amorphous InGaZnO4, reaction In-O + HBr → In-Br + H-O of one molecule with one In-O bond, at one 2.19 Å bond picked as typical, with the attacked In bonded to 6 O, and the leaving O to 4 In at angles of 108°, 112° and 139° to the bond, before the molecule comes by r2SCAN+rVV10 (remark: a learned potential made the glass) → Bader effective charge of the In being attacked 1.96 e, Bader charge of the leaving oxygen -1.28 e